Task: estimate the LAK on r2SCAN geometries result for an O atom (bonded to 3 Ga; 3.08 Å from the defect) at interstitial H (charge +1; as a hydroxyl; nearest metals Ga at 2.5 Å, Ga at 2.5 Å, Ga at 2.8 Å, Zn at 3.1 Å and Zn at 3.3 Å) in Ga-Zn-O in the amorphous phase (Ga:Zn at. ratio 5:1) (remark: such values missed their lab check; a learned potential made the glass).
Answer: ¹⁷O quadrupolar coupling constant C_Q 4.87 MHz

Task: estimate the r2SCAN result for an O atom (bonded to 3 In and 1 Zn at 1.96 to 2.23 Å) in amorphous InGaZnO_x (In/Ga/Zn molar ratio 2/1/1) (defect-free, quenched sample 8) (remark: such values missed their lab check; a learned potential made the glass).
Answer: ¹⁷O quadrupolar coupling constant C_Q -2.33 MHz and ηQ 0.53

Q: What does HSE06 on r2SCAN geometries give for an O atom (bonded to 4 In at 2.00 to 2.53 Å) in a-In2O3 (defect-free, quenched sample 6) (remark: such values missed their lab check; a learned potential made the glass)?
A: The ¹⁷O quadrupolar coupling constant C_Q is 3.93 MHz.

Q: What does HSE06 on r2SCAN geometries give for an O atom (bonded to 2 In and 2 Zn; 2.79 Å from the defect) at an O vacancy holding one H (charge -1; as H on metal; the missing O was bonded to 1 In and 2 Zn; nearest metals Zn at 1.8 Å, In at 2.4 Å, Zn at 2.4 Å, In at 3.4 Å and Zn at 3.7 Å) in In-Zn-O in the amorphous phase (In:Zn at. ratio 1:1) (remark: such values missed their lab check; a learned potential made the glass; it may ionize in a larger cell; metals trap two of the electrons, and in HSE06 such forms are almost never as stable as charge +1)?
A: The ¹⁷O quadrupolar coupling constant C_Q is -3.73 MHz.

Task: estimate the HSE06 on r2SCAN geometries result for an O atom (bonded to 1 In and 2 Ga at 1.82 to 2.23 Å) in amorphous In-Ga oxide (In:Ga = 1:5) (defect-free, quenched sample 3) (remark: such values missed their lab check; a learned potential made the glass).
Answer: ¹⁷O quadrupolar coupling constant C_Q -3.75 MHz

Task: estimate the LAK on r2SCAN geometries result for an O atom (bonded to 1 In and 2 Ga; 2.80 Å from the defect) at an O vacancy holding two H (charge 0; as two H on metals; the missing O was bonded to 1 In, 1 Ga and 1 Zn; nearest metals Ga at 1.7 Å, Zn at 2.1 Å, In at 2.3 Å, Ga at 3.3 Å and Ga at 3.7 Å) in amorphous InGaZnO_x (In/Ga/Zn molar ratio 1/4/1) (remark: such values missed their lab check; a learned potential made the glass).
Answer: ¹⁷O quadrupolar coupling constant C_Q 4.62 MHz

Q: What does r2SCAN give for an O atom (bonded to 2 In and 2 Zn; 2.97 Å from the defect) at interstitial H (charge -1; as H on metal; nearest metals Zn at 1.6 Å, Zn at 1.9 Å, In at 2.0 Å, Zn at 2.2 Å and In at 3.4 Å) in amorphous InGaZnO_x (In/Ga/Zn molar ratio 5/1/6) (remark: such values missed their lab check; a learned potential made the glass; usually not the lowest form at this charge)?
A: The ¹⁷O quadrupolar coupling constant C_Q is 4.35 MHz and the ηQ is 0.23.

Q: What does r2SCAN give for an O atom (bonded to 2 In and 2 Ga; 3.96 Å from the defect) at an O vacancy holding two H (charge 0; as two H on metals; the missing O was bonded to 3 In and 1 Zn; nearest metals In at 2.2 Å, Zn at 2.2 Å, In at 2.3 Å, In at 2.5 Å and Ga at 3.2 Å) in amorphous InGaZnO_x (In/Ga/Zn molar ratio 4/1/1) (remark: such values missed their lab check; a learned potential made the glass; the sign means little, as η is near 1)?
A: The ¹⁷O quadrupolar coupling constant C_Q is -3.54 MHz and the ηQ is 0.96.

Q: What does r2SCAN give for an O atom (bonded to 2 In and 2 Ga; 3.04 Å from the defect) at interstitial H (charge +1; as a hydroxyl; nearest metals In at 2.4 Å, In at 2.4 Å, In at 2.7 Å, Ga at 2.7 Å and Ga at 2.9 Å) in amorphous In-Ga oxide (In:Ga = 2:1) (remark: such values missed their lab check; a learned potential made the glass; the sign means little, as η is near 1)?
A: The ¹⁷O quadrupolar coupling constant C_Q is -2.41 MHz and the ηQ is 0.98.

Q: What does LAK on r2SCAN geometries give for an O atom (bonded to 1 In and 3 Zn; 3.72 Å from the defect) at interstitial H (charge +1; as a hydroxyl; nearest metals In at 2.4 Å, Zn at 2.4 Å, Zn at 2.5 Å, Zn at 2.6 Å and Zn at 2.7 Å) in amorphous InGaZnO_x (In/Ga/Zn molar ratio 2/1/3) (remark: such values missed their lab check; a learned potential made the glass)?
A: The ¹⁷O quadrupolar coupling constant C_Q is 1.26 MHz.

Task: estimate the r2SCAN result for an O atom (bonded to 1 In and 2 Ga; to 2 Ga without the defect; 3.00 Å from the defect) at an O vacancy holding two H (charge +2; as one H on metal and a hydroxyl; the missing O was bonded to 2 In and 1 Ga; nearest metals Ga at 1.9 Å, In at 2.7 Å, Ga at 3.0 Å, Ga at 3.2 Å and In at 3.4 Å) in amorphous In-Ga oxide (In:Ga = 1:2) (remark: such values missed their lab check; a learned potential made the glass).
Answer: ¹⁷O quadrupolar coupling constant C_Q 4.31 MHz and ηQ 0.08

Task: estimate the HSE06 on r2SCAN geometries result for an O atom (bonded to 3 In; to 4 In without the defect; 2.02 Å from the defect) at an O vacancy holding one H (charge +1; as H on metal; the missing O was bonded to 3 In; nearest metals In at 1.9 Å, In at 2.0 Å, In at 2.1 Å, Zn at 3.5 Å and In at 3.5 Å) in amorphous In-Zn oxide (In:Zn = 5:1) (remark: such values missed their lab check; a learned potential made the glass).
Answer: ¹⁷O quadrupolar coupling constant C_Q -4.03 MHz

Task: estimate the LAK on r2SCAN geometries result for an O atom (bonded to 2 In and 1 Ga; 3.41 Å from the defect) at interstitial H (charge -1; as a hydroxyl; nearest metals Ga at 2.3 Å, Ga at 2.6 Å, In at 2.6 Å, Ga at 2.7 Å and In at 2.7 Å) in amorphous In-Ga oxide (In:Ga = 1:1) (remark: such values missed their lab check; a learned potential made the glass; metals trap two of the electrons, and in HSE06 such forms are almost never as stable as charge +1; includes a lasting rearrangement of the glass).
Answer: ¹⁷O quadrupolar coupling constant C_Q 2.96 MHz

Task: estimate the HSE06 on r2SCAN geometries result for an O atom (bonded to 3 In and 1 Zn; 2.69 Å from the defect) at an O vacancy with one H 2.1 Å away (charge -1; as H on metal; the missing O was bonded to 3 In; the metals nearest to the vacant site are In at 1.8 Å, In at 2.1 Å, In at 2.5 Å, In at 3.7 Å and In at 3.7 Å) in amorphous InGaZnO_x (In/Ga/Zn molar ratio 3/1/2) (remark: such values missed their lab check; a learned potential made the glass; the structure isn't a minimum in HSE06; it may ionize in a larger cell; metals trap two of the electrons, and in HSE06 such forms are almost never as stable as charge +1).
Answer: ¹⁷O quadrupolar coupling constant C_Q 0.94 MHz

Q: What does HSE06 on r2SCAN geometries give for an O atom (bonded to 1 Ga and 2 Zn; to 1 Ga and 3 Zn without the defect; 2.80 Å from the defect) at an O vacancy holding one H (charge +1; as H on metal; the missing O was bonded to 4 Zn; nearest metals Zn at 1.7 Å, Zn at 2.0 Å, Zn at 2.2 Å, Zn at 2.7 Å and Zn at 3.2 Å) in amorphous Ga-Zn oxide (Ga:Zn = 1:2) (remark: such values missed their lab check; a learned potential made the glass)?
A: The ¹⁷O quadrupolar coupling constant C_Q is 6.05 MHz.

Task: estimate the HSE06 on r2SCAN geometries result for an O atom (bonded to 4 In; 2.95 Å from the defect) at an O vacancy with one H 2.5 Å away (charge -1; as H on metal; the missing O was bonded to 2 In and 1 Ga; the metals nearest to the vacant site are In at 1.4 Å, Ga at 1.6 Å, In at 2.2 Å, In at 3.2 Å and In at 3.5 Å) in amorphous InGaZnO_x (In/Ga/Zn molar ratio 10/1/1) (remark: such values missed their lab check; a learned potential made the glass; metals trap two of the electrons, and in HSE06 such forms are almost never as stable as charge +1).
Answer: ¹⁷O quadrupolar coupling constant C_Q -2.12 MHz

Task: estimate the r2SCAN result for an O atom (bonded to 2 In, 1 Ga and 1 Zn; 3.95 Å from the defect) at an O vacancy holding one H (charge -1; as H on metal; the missing O was bonded to 2 In and 1 Ga; nearest metals In at 1.9 Å, In at 2.1 Å, Ga at 2.4 Å, Ga at 3.3 Å and Ga at 3.4 Å) in amorphous InGaZnO_x (In/Ga/Zn molar ratio 3/2/1) (remark: such values missed their lab check; a learned potential made the glass; it may ionize in a larger cell; metals trap two of the electrons, and in HSE06 such forms are almost never as stable as charge +1).
Answer: ¹⁷O quadrupolar coupling constant C_Q -2.87 MHz and ηQ 0.36

Task: estimate the LAK on r2SCAN geometries result for an O atom (bonded to 3 In and 1 Zn; 2.55 Å from the defect) at an O vacancy holding one H (charge -1; as H on metal; the missing O was bonded to 3 In and 1 Zn; nearest metals In at 2.0 Å, In at 2.0 Å, Zn at 2.3 Å, In at 2.7 Å and Zn at 3.2 Å) in amorphous InGaZnO_x (In/Ga/Zn molar ratio 4/2/3) (remark: such values missed their lab check; a learned potential made the glass; it may ionize in a larger cell; metals trap two of the electrons, and in HSE06 such forms are almost never as stable as charge +1).
Answer: ¹⁷O quadrupolar coupling constant C_Q 2.41 MHz

Q: What does LAK on r2SCAN geometries give for an O atom (bonded to 3 In and 1 Zn; 2.70 Å from the defect) at an O vacancy holding one H (charge -1; as H on metal; the missing O was bonded to 3 In and 1 Zn; nearest metals In at 1.6 Å, In at 2.0 Å, Zn at 2.1 Å, In at 2.7 Å and In at 3.4 Å) in amorphous InGaZnO_x (In/Ga/Zn molar ratio 5/1/3) (remark: such values missed their lab check; a learned potential made the glass; it may ionize in a larger cell; metals trap two of the electrons, and in HSE06 such forms are almost never as stable as charge +1; the sign means little, as η is near 1)?
A: The ¹⁷O quadrupolar coupling constant C_Q is 2.41 MHz.

Task: estimate the HSE06 on r2SCAN geometries result for an O atom (bonded to 1 In and 3 Zn at 1.96 to 2.22 Å) in amorphous In-Zn oxide (In:Zn = 1:5) (defect-free, quenched sample 6) (remark: such values missed their lab check; a learned potential made the glass).
Answer: ¹⁷O quadrupolar coupling constant C_Q 2.79 MHz

Task: estimate the HSE06 on r2SCAN geometries result for an O atom (bonded to 2 In and 1 Ga; 3.39 Å from the defect) at an O vacancy (charge +2; the missing O was bonded to 2 In and 2 Ga; nearest metals Ga at 2.3 Å, In at 2.3 Å, Ga at 2.4 Å, In at 2.6 Å and Ga at 3.4 Å) in In-Ga-O in the amorphous phase (In:Ga at. ratio 3:1) (remark: such values missed their lab check; a learned potential made the glass; includes a lasting rearrangement of the glass).
Answer: ¹⁷O quadrupolar coupling constant C_Q 6.51 MHz

Q: What does LAK on r2SCAN geometries give for an O atom (bonded to 1 In and 3 Zn; 2.62 Å from the defect) at an O vacancy (charge 0; the missing O was bonded to 1 In and 3 Zn; nearest metals Zn at 1.8 Å, Zn at 1.9 Å, In at 2.2 Å, Zn at 2.8 Å and Zn at 3.4 Å) in In-Zn-O in the amorphous phase (In:Zn at. ratio 1:3) (remark: such values missed their lab check; a learned potential made the glass)?
A: The ¹⁷O quadrupolar coupling constant C_Q is -1.60 MHz.

Q: What does r2SCAN give for an O atom (bonded to 2 In and 2 Zn at 1.93 to 2.42 Å) in In-Zn-O in the amorphous phase (In:Zn at. ratio 2:1) (defect-free, quenched sample 6) (remark: such values missed their lab check; a learned potential made the glass)?
A: The ¹⁷O quadrupolar coupling constant C_Q is 5.73 MHz and the ηQ is 0.70.

Task: estimate the r2SCAN result for an O atom (bonded to 1 In and 3 Zn; 3.92 Å from the defect) at an O vacancy (charge +2; the missing O was bonded to 2 In and 2 Zn; nearest metals Zn at 2.2 Å, Zn at 2.7 Å, In at 2.8 Å, In at 3.0 Å and Zn at 3.1 Å) in In-Zn-O in the amorphous phase (In:Zn at. ratio 1:2) (remark: such values missed their lab check; a learned potential made the glass).
Answer: ¹⁷O quadrupolar coupling constant C_Q -2.68 MHz and ηQ 0.32

Q: What does r2SCAN give for an O atom (bonded to 3 In and 1 Ga; 3.96 Å from the defect) at an O vacancy holding two H (charge +2; as one H on metal and a hydroxyl; the missing O was bonded to 2 In and 1 Ga; nearest metals Ga at 1.7 Å, In at 2.3 Å, In at 2.9 Å, In at 3.3 Å and Zn at 3.4 Å) in amorphous In-Ga-Zn oxide (In:Ga:Zn = 3:1:1) (remark: such values missed their lab check; a learned potential made the glass; includes a lasting rearrangement of the glass)?
A: The ¹⁷O quadrupolar coupling constant C_Q is -2.43 MHz and the ηQ is 0.53.

Q: What does LAK on r2SCAN geometries give for an O atom (neighbours Ga at 1.85 Å (which has 4 O), Zn at 1.86 Å (3 O), Zn at 1.92 Å (4 O); 3.38 Å from the defect) at an O vacancy holding one H (charge +1; as H on metal; the missing O was bonded to 2 In and 1 Zn; nearest metals In at 2.1 Å, Zn at 2.5 Å, Zn at 2.6 Å, In at 2.7 Å and Zn at 3.2 Å) in amorphous InGaZnO_x (In/Ga/Zn molar ratio 2/1/2) (remark: such values missed their lab check; a learned potential made the glass)?
A: The ¹⁷O quadrupolar coupling constant C_Q is 4.10 MHz and the ηQ is 0.37.

Q: What does r2SCAN give for an O atom (bonded to 1 In and 2 Zn; 3.81 Å from the defect) at interstitial H (charge -1; as H on metal; nearest metals Zn at 1.7 Å, In at 2.0 Å, Zn at 2.8 Å, In at 3.3 Å and Zn at 3.4 Å) in amorphous In-Ga-Zn oxide (In:Ga:Zn = 1:1:4) (remark: such values missed their lab check; a learned potential made the glass; usually not the lowest form at this charge)?
A: The ¹⁷O quadrupolar coupling constant C_Q is 5.36 MHz and the ηQ is 0.55.

Q: What does r2SCAN give for an O atom (bonded to 2 In and 1 Ga; 2.83 Å from the defect) at an O vacancy holding one H (charge -1; as H on metal; the missing O was bonded to 1 In and 2 Ga; nearest metals Ga at 1.7 Å, Ga at 2.1 Å, Ga at 2.5 Å, In at 3.2 Å and In at 3.4 Å) in amorphous InGaZnO_x (In/Ga/Zn molar ratio 1/2/1) (remark: such values missed their lab check; a learned potential made the glass; metals trap two of the electrons, and in HSE06 such forms are almost never as stable as charge +1; includes a lasting rearrangement of the glass)?
A: The ¹⁷O quadrupolar coupling constant C_Q is 5.65 MHz and the ηQ is 0.53.

Q: What does HSE06 on r2SCAN geometries give for an O atom (bonded to 2 Ga and 1 Zn; 2.42 Å from the defect) at interstitial H (charge -1; as H on metal; nearest metals Ga at 1.6 Å, Ga at 2.0 Å, Ga at 2.9 Å, In at 3.0 Å and Zn at 3.3 Å) in amorphous In-Ga-Zn oxide (In:Ga:Zn = 1:3:6) (remark: such values missed their lab check; a learned potential made the glass; usually not the lowest form at this charge)?
A: The ¹⁷O quadrupolar coupling constant C_Q is 5.84 MHz.

Q: What does LAK on r2SCAN geometries give for an O atom (bonded to 1 Ga and 3 Zn; 2.80 Å from the defect) at an O vacancy holding one H (charge -1; as H on metal; the missing O was bonded to 2 Ga and 1 Zn; nearest metals Ga at 1.6 Å, Zn at 2.0 Å, Ga at 2.9 Å, Zn at 3.0 Å and Zn at 3.3 Å) in Ga-Zn-O in the amorphous phase (Ga:Zn at. ratio 1:5) (remark: such values missed their lab check; a learned potential made the glass; metals trap two of the electrons, and in HSE06 such forms are almost never as stable as charge +1; the sign means little, as η is near 1)?
A: The ¹⁷O quadrupolar coupling constant C_Q is -2.33 MHz.

Task: estimate the HSE06 on r2SCAN geometries result for an O atom (bonded to 2 In, 1 Ga and 1 Zn; 2.92 Å from the defect) at an O vacancy (charge +2; the missing O was bonded to 1 In, 1 Ga and 1 Zn; nearest metals In at 2.2 Å, Ga at 2.3 Å, Zn at 2.4 Å, Zn at 3.2 Å and Zn at 3.3 Å) in amorphous In-Ga-Zn oxide (In:Ga:Zn = 1:1:2) (remark: such values missed their lab check; a learned potential made the glass).
Answer: ¹⁷O quadrupolar coupling constant C_Q -3.09 MHz

Q: What does LAK on r2SCAN geometries give for an O atom (bonded to 2 In and 2 Ga; 2.85 Å from the defect) at an O vacancy (charge 0; the missing O was bonded to 1 In and 2 Ga; nearest metals Ga at 1.6 Å, Ga at 1.6 Å, In at 2.3 Å, Ga at 3.5 Å and Ga at 3.8 Å) in amorphous In-Ga-Zn oxide (In:Ga:Zn = 2:3:1) (remark: such values missed their lab check; a learned potential made the glass)?
A: The ¹⁷O quadrupolar coupling constant C_Q is -3.63 MHz.